Computed values

| crystal | symmetry | case | method | remark | ⁶⁹Ga isotropic hyperfine coupling [MHz] | axial hyperfine coupling constant b of ⁶⁹Ga (with A∥ = a + 2b) [MHz] |
|---|---|---|---|---|---|---|
| wurtzite GaN | P63mc | As on N's site next to Fe on Ga's site, charge +2, spin 5/2, about Cs symmetry, nucleus: Ga with 4 N at 1.91 to 1.98 Å, 2.78 Å from the atom with the most spin | PBEsol on HSE06 geometries | a state with opposed spins is lower; not HSE06's ground state; not a gapped ground state in this method; the isotropic part lacks core polarization | 5.15 | 0.83 |
| beta-Ga2O3 | C2/m | Zn_Ga–Si_Ga, charge +1, spin 1/2, on the Ga site with 4 O at a mean 1.84 Å and the Ga site with 4 O at a mean 1.84 Å, about C1 symmetry, nucleus: Ga with 4 O at 1.82 to 1.87 Å, 3.25 Å from the atom with the most spin | PBEsol on HSE06 geometries | the isotropic part lacks core polarization | -26.9 | 0.75 |